Simulation summary

Crystal & System & Method & Remark & Segregation energy from its most stable form, off the lattice sites beside an empty Co site, in bulk CoSi2 (negative if bound) (most stable site) [eV] \\
\hline
substitutional Ti on Co sites at the Σ11 (113)[1-10] symmetric tilt grain boundary of fluorite-type CoSi2 & one solute atom per 0.94 nm² & RPBE & not checked against measurements; the solute relaxes over 1 Å off that site & -1.10 \\
molybdenum substituting for cobalt at the coincidence interface between Si-terminated CoSi2(111) and N-terminated WC-type TaN(0001) & one solute atom per 0.86 nm², matched at 7:12 surface cells, rotated by 10.9°, TaN strained by -2.2% and -2.2% & DFT (PBEsol) & not checked against measurements; an idealized interface, with no sites tried inside the TaN; a lower structure may exist; the clean interface may be only metastable & -2.07 \\